Computed values

Crystal  Symmetry  Case  Functional  Remark  Result  lab value
In2SeS  Pmn2_1  -  TASK  -  effective mass of electrons 0.23 m₀  -
LuHOSe  P21/m  -  HSE06  -  average volume per atom 16.1 Å^3/atom  -
kotulskite (palladium monotelluride)  -  (10-10) slab, 3.6 Å thick film  PBEsol  -  near-Fermi-level density of states (DOS, window half-width ≈ 0.2 eV) 0.608 states/eV per atom  -
MoGeO4 (110)  I4_1md  6.8 Å thick film  r2SCAN  -  valence band maximum below the vacuum level 5.80 eV  -
chalcopyrite CdSiAs2  I-42d  Be substituting for Cd, 1 in 8  HSEsol  -  computed maximum gap around the Fermi energy 1.565 eV; computed energy of the lowest unoccupied state relative to the highest occupied state 1.565 eV  undoped CdSiAs2 (I-42d): band gap = 1.6 eV
Sn6InCuAu4  R3  neutral Au vacancy (site 4 of 4), 24-atom simulation cell  MS1  -  near-Fermi-level density of states (DOS, window half-width ≈ 0.4 eV) 0.395 states/eV per atom  -
AlCd2AgO4  I-42m  -  r2SCAN  -  average volume per atom 14.3 Å^3/atom  -
AgCl4  C2/m  -  SOGGA11  -  reflectance at 589 nm 9.615 %; refractive index at a wavelength of 589 nm 1.516; imaginary part of the refractive index at 589 nm 0.616; refractive index at a wavelength of 193 nm 1.906; imaginary part of the refractive index at 193 nm 0.033  -
SnCd4Se5 (100)  I4/mmm  6.0 Å thick film  PBEsol  doubtful  near-Fermi-level density of states (DOS, window half-width ≈ 0.2 eV) 0.343 states/eV per atom  -
VNi2Al  P4/mmm  Cu substituting for Ni, 1 in 16  MACE-MPA-0 (machine-learned potential)  -  substitution energy E_sub 0.65 eV  -
avogadrite (KBF4)  Pnma  (010) surface, 8.2 Å film  r²SCAN+rVV10  -  surface formation energy 0.31 J/m²  -
Ta2MnS6  C2/m  2D sheet, 2 layers thick  SOGGA  -  magnetic moment 0.13 μB/atom  -
Ag3Au2 (010)  Fdd2  10.5 Å thick film  r2SCAN  doubtful: a label or description may not fit the structure that was computed  near-Fermi-level density of states (DOS, window half-width ≈ 0.2 eV) 0.276 states/eV per atom  -
Ni2Pt3Fe4  C2/m  -  BEEF-vdW  doubtful: it includes the strain energy of another functional's geometry  formation energy -0.13 eV per atom  -
GaIn3As4  Pmm2  Pb substituting for In (site 2 of 2), 1 out of 12  r2SCAN  -  cell length a 4.246 Å; unit-cell parameter b 8.554 Å; c lattice constant 6.029 Å; mean dopant–neighbour distance over the 4 closest atoms 2.788 Å; volumetric strain based on volume per atom 1.520 %  -
Ba4Si3Ge9  Cm  -  HSE12s  -  near-Fermi-level density of states (DOS, window half-width ≈ 0.4 eV) 0.331 states/eV per atom  -
Al5Ta4  I4/mmm  Zn substituting for Al (next to 8 Al and 4 Ta), 1 out of 15  PBEsol  -  substitution energy E_sub 0.08 eV  -
Pd3S  Cmcm  -  optPBE-vdW  -  near-Fermi-level density of states (DOS, window half-width ≈ 0.4 eV) 0.562 states/eV per atom  -
Au2PtMg3  P4/mmm  -  PBEsol  -  formation energy -0.66 eV per atom  -
CuNi2W  P4/mmm  -  HSE06  -  near-Fermi-level density of states (DOS, window half-width ≈ 0.2 eV) 0.363 states/eV per atom; Fermi velocity averaged over the Fermi surface 6.763 10⁵ m/s  -
CuAu  Pmma  Cd substituting for Au, 1 out of 16  HSE06  -  substitution energy E_sub -0.01 eV  -
Sn2CuAuPd (11-20)  P3m1  4.4 Å thick film  AM05  -  work function φ 3.97 eV  -
ZnRh5W4 (101)  P4/mmm  5.4 Å thick film  r²SCAN+SOC  doubtful: it includes the strain energy of another functional's geometry  surface formation energy 2.96 J/m²  -
Ba3O (110)  Cmme  6.0 Å thick film  HSE06  -  near-Fermi-level density of states (DOS, window half-width ≈ 0.2 eV) 0.848 states/eV per atom  -